Simulation summary

Within LAK on r2SCAN geometries, an O atom (bonded to 1 In and 2 Ga; 3.33 Å from the defect) at an O vacancy holding one H (charge -1; as H on metal; the missing O was bonded to 2 In, 1 Ga and 1 Zn; nearest metals Zn at 1.9 Å, Ga at 2.0 Å, In at 2.6 Å, In at 2.8 Å and Ga at 3.2 Å) in underdense amorphous InGaZnO4 of density 5.53 g/cm³ (remark: such values missed their lab check; a learned potential made the glass; metals trap two of the electrons, and in HSE06 such forms are almost never as stable as charge +1) is found to have a ¹⁷O QCC (C_Q) of 4.45 MHz.